First-principles data

Task: estimate the DFT-LDA result for CdPbBr2I2 (C2/m, #12).
Answer: hole mass (harmonic mean over directions) 0.783 m_e

Task: estimate the BLYP result for a (110) slab of IrKCs2F6 (Fm-3m, #225) (t_film = 12.8 Å).
Answer: surface energy 0.4 J/m2

Q: What does GGA-PBEsol give for a neutral vacancy on the iridium sublattice (V_Ir) in GaZnIr2 (Fm-3m, #225) (32-atom supercell, referenced to the pure elements) (remark: doubtful)?
A: The defect formation energy is 0.9 eV.

Task: estimate the BEEF-vdW result for a (11-20) slab of Al4PtRu (R-3m, #166) (t_film = 8.3 Å) (remark: doubtful: it includes the strain energy of another functional's geometry).
Answer: surface energy 1.4 J/m2

Q: What does SG4 give for a nitrogen dopant on a carbon site (N_C) (site 2 of 2) in W4C3 (I4/mmm, #139) (substituted fraction x = 1/15)?
A: The density of states within about 0.4 eV of the Fermi level is 0.398 states/eV per atom.

Q: What does HSE give for SnSi4CGe4 (P1, #1)?
A: The computed band gap is 0.8 eV.

Q: What does GGA-PBEsol give for Fe3Pt6MnNi2 (C2/m) (remark: not the ground state)?
A: The energy of mixing from FePt2Ni and FePt2Mn in the P4/mmm structure is 5.147 meV/atom, the Poisson's ratio (Hill average) is 0.307, the longitudinal speed of sound in a polycrystal is 4.794 km/s, the transverse speed of sound in a polycrystal is 2.530 km/s and the elastic Debye temperature is 354.8 K.

Task: estimate the r²SCAN result for a (100) slab of K2CN2 (C2/m, #12) (t_film = 8.1 Å).
Answer: electron affinity 0.9 eV

Q: What does r²SCAN give for a gallium dopant on an iron site (Ga_Fe) in R-phase FeBiO3 (substituted fraction x = 1/8)?
A: The lattice constant a is 5.573 Å, the lattice constant c is 13.87 Å, the mean distance from the doped site to its 6 nearest neighbours is 2.011 Å and the change in volume per atom is -0.155 %.

Task: estimate the r²SCAN+D3(BJ) result for SnZnS3 (R-3, #148).
Answer: hole mass (harmonic mean over directions) 0.540 m_e

Task: estimate the HSE result for CoNi5 (Cmmm).
Answer: net moment 1.0 μB/atom

Task: estimate the HSE result for an aluminum dopant on a boron site (Al_B) in GaRh5Mg2B2 (P4/mbm, #127) (substituted fraction x = 1/8).
Answer: density of states within about 0.4 eV of the Fermi level 0.221 states/eV per atom

Task: estimate the optB88-vdW result for a neutral titanium-on-aluminum antisite defect (Ti_Al) in Al2Ti6N (P-3m1, #164) (27-atom simulation cell).
Answer: density of states within about 0.4 eV of the Fermi level 1.013 states/eV per atom

Q: What does GGA-PBEsol give for a copper dopant on a silver site (Cu_Ag) in Ag2PtY (I4/mmm, #139) (substituted fraction x = 1/18)?
A: The density of states within about 0.4 eV of the Fermi level is 0.297 states/eV per atom.

Task: estimate the GGA-PBEsol result for a (11-20) slab of LaKS2 (R-3m, #166) (t_film = 12.7 Å).
Answer: ionization energy 4.4 eV

Q: What does GGA-PBEsol give for Ga6Cu6Zr (Immm, #71)?
A: The density of states within about 0.4 eV of the Fermi level is 0.255 states/eV per atom, the shear modulus (Hill average) is 75.11 GPa, the Young's modulus (Hill average) is 189.8 GPa and the Poisson's ratio (Hill average) is 0.264.